First-principles data

TaWTe₂S₂, two-dimensional structure / LDA (remark: doubtful: it includes the strain energy of another functional's geometry) / ΔE_mix vs. isostructural 2D TaWS₄ and 2D TaWTe₄ -12.41 meV atom⁻¹
TaWTeS₃, two-dimensional structure / MACE-MPA-0 (machine-learned potential) / ΔE_mix vs. isostructural 2D TaWS₄ and 2D TaWTe₄ -3.676 meV atom⁻¹